{"compound": "Ag2GeTe2S", "space_group": "Cmc2_1", "method": "HSE06 hybrid DFT", "calculated bandgap energy [eV]": 0.7}
{"compound": "DyBiSe3", "space_group": "R3m", "method": "r²SCAN+rVV10", "mass density [g/cm³]": 7.11, "decomposition energy (negative if stable) [meV/atom]": 38}
{"compound": "LuFe2Co", "space_group": "R-3m", "method": "r2SCAN meta-GGA", "E_form [eV atom⁻¹]": -0.1}
{"compound": "chalcopyrite CuGaTe2", "method": "HSE06+D3", "calculated smallest direct gap [eV]": 1.58, "calculated band gap with SOC [eV]": 1.33, "mass density [g/cm³]": 6.15, "decomposition energy (negative if stable) [meV/atom]": -46, "measured": "band gap 1.23 eV (chalcopyrite), density 5.99 g/cm³ (chalcopyrite)"}
{"compound": "Hf4BN3", "space_group": "C2/m", "method": "r2SCAN meta-GGA", "modulus of rigidity [GPa]": 179, "Young's modulus (Y) [GPa]": 433}
{"compound": "Ti3Zn2Ga", "space_group": "Cmmm", "method": "r2SCAN meta-GGA", "mass density [g/cm³]": 6.16, "decomposition energy (negative if stable) [meV/atom]": 12, "E_coh [eV atom⁻¹]": 3.67, "electronic DOS g(EF) [per eV per atom]": 0.43}
{"compound": "TaPd6Zn", "space_group": "P4/mmm", "system": "(001) surface", "method": "BEEF-vdW, on RPBE's structures", "E_ads(C) from BEEF-vdW [eV]": 2.77, "BEEF-vdW adsorption energy of CH3 [eV]": 1.10, "carbon adsorption energy minus CH3 adsorption energy calculated with the BEEF-vdW functional [eV]": 1.68}
{"compound": "ordered CaSe0.2S0.8", "space_group": "I4/mmm", "method": "r2SCAN meta-GGA", "total magnetic moment per atom [μB/atom]": 0.0}